First-principles data

* NbCo2Zn [Fm-3m], +2.4% biaxial strain in the (001) plane: HSE06 hybrid DFT (remark: doubtful) energy difference ΔE with respect to the unstrained lattice 10.30 meV/atom, average in-plane stress (tensile positive) 4.970 GPa
* Ag2InBS4 [I-4, #82], +2% biaxial strain in the (001) plane: r2SCAN+D3(BJ) energy difference ΔE with respect to the unstrained lattice 3.078 meV/atom, average in-plane stress (tensile positive) 1.220 GPa